DFT results

α-cristobalite SiO2(101) slab bearing 4.9 single silanols (≡Si-OH) per square nanometer of surface, band of the Si-O stretch of OH bonded to Hf and Si (one mode per cell) at the reacting site after the step Hf-O-H* + AlMe3 → Hf-O-AlMe2* + CH4 (earlier: HfCl4 binds at O-H and loses Cl as HCl, then H2O replaces the grafted group's Cl with OH, releasing HCl (three times)), slab model with a cell area of 1.6 nm² by GGA-PBEsol (remark: such values missed their lab check in r2SCAN+rVV10; the product may have lower forms) => harmonic frequency 804 cm-1
Ru(0001) with no preadsorbed species, band of the torsion of CH3 bonded to three Ru (one mode per cell) at the reacting site before the step Me* → CH2* + H* (earlier: Me is adsorbed alone), slab model with a cell area of 1.0 nm² by GGA-PBEsol (remark: such values missed their lab check in r2SCAN+rVV10) => harmonic frequency 500 cm-1
gallium mononitride (GaN), substitutional Li on the Ga site neighboring substitutional P on the N site, charge -2, C3v symmetry, local vibrational mode: the 5th highest of 7, mostly of atoms other than the defect's Li, 2-fold degenerate, in a phonon gap by r2SCAN meta-GGA (remark: its lab check passed, but had no case like this) => harmonic vibrational frequency 469 cm-1
a-HfO2 surface at a coverage of 6.7 OH/nm², band of the rock of CH3 bonded to Si (mixed with the antisymmetric Si-C stretch of CH3 bonded to Si; bend of OH bonded to two Hf; the 2nd highest in wavenumber of 3 such; 2 modes per cell) at the reacting site after the step O-H* + SiMe3(NMe2) → O-SiMe3* + HNMe2, slab model with a cell area of 1.2 nm² by r2SCAN+rVV10 (remark: such values missed their lab check in r2SCAN+rVV10; one small patch, and a learned potential made the glass; the product may have lower forms) => intensity-weighted mean harmonic frequency 742 cm-1, harmonic wavenumber ν̃ of the deuterated analogue (D instead of H) 601 cm-1
2H-tungsten(IV) sulfide, substitutional Mo on the W site neighboring interstitial H, 2H polytype, at the measured lattice, charge +1, Cs symmetry, local vibrational mode: the 2nd highest of 5 by GGA-PBEsol => harmonic vibrational frequency 1578 cm-1
bare AlN(10-10), gain peak (mostly the antisymmetric C-H stretch of CH3 bonded to N; the 3rd highest in wavenumber of 4 such) in the infrared difference spectrum (after less before, reacting groups only, field normal to the surface, 20 cm-1 line width) of the step Hf(NMe2)4 → Hf(NMe2)3* + NMe2*, 0.9 nm² cell by r2SCAN+rVV10 (remark: the product may have lower forms) => harmonic frequency 2979 cm-1
a-InGaZnO4 surface at a coverage of 6.9 OH/nm², band of the rock of CH3 bonded to C (mixed with the C-C stretch of CH3 bonded to C; the highest in wavenumber of 3 such; one mode per cell) at the reacting site before the step O-SiH2(NHtBu)* + H2O → O-SiH2(OH)* + tBuNH2 (earlier: SiH2(NHtBu)2 binds at O-H and loses NHtBu as tBuNH2), slab model with a cell area of 1.2 nm² by rev-vdW-DF2 (remark: such values missed their lab check in r2SCAN+rVV10; one small patch, and a learned potential made the glass) => harmonic frequency 1187 cm-1
α-Al2O3(0001) (hydroxylated, bridging OH: 15.3 nm⁻²), band of the O-H stretch of weakly hydrogen-bonded OH bonded to two Al (2 modes per cell) at the reacting site before the step O-H* + (O)2MoF4* → (O)3MoF3* + HF (earlier: MoF6 binds at O-H and loses F as HF, then the grafted group loses F as HF to another O-H), slab model with a cell area of 1.4 nm² by rev-vdW-DF2 (remark: such values missed their lab check in r2SCAN+rVV10) => intensity-weighted mean harmonic frequency 3665 cm-1